Simulation summary

| Compound | Space group | Case | Theory | Remark | Result |
|---|---|---|---|---|---|
| rutile TiO2 | P42/mnm | Mn on Ti's site, charge +1, spin 2, about C1 symmetry, nucleus: Ti with 6 O at 1.81 to 2.19 Å, 3.82 Å from the atom with the most spin, mean of 2 alike | DD-PBE0 on HSE06 geometries | not checked against measurements; a lower, rearranged state exists; the sign means little, as η is near 1 | nuclear quadrupole coupling constant C_Q of ⁴⁷Ti 21.9 MHz |
| monoclinic hafnium oxide | - | pair made of a lutetium substitutional on hafnium and a titanium substitutional on hafnium, charge 0, spin 1/2, about C1 symmetry, nucleus: Ti with 7 O at 1.82 to 2.24 Å, part of the defect, 2.08 Å from the atom with the most spin | r2SCAN on HSE06 geometries | not checked against measurements | nuclear quadrupole coupling constant C_Q of ⁴⁷Ti 21.1 MHz |
| tetragonal SrTiO3 | I4/mcm | Pd on Ti's site, charge -2, spin 1, about Ci symmetry, nucleus: Ti with 6 O at 1.80 to 2.02 Å, 3.9 Å from the atom with the most spin, mean of 4 alike | HSE06 | not checked against measurements; some of the distortion may be the host's own | nuclear quadrupole coupling constant C_Q of ⁴⁷Ti -28.4 MHz; nuclear quadrupole coupling asymmetry η 0.18 |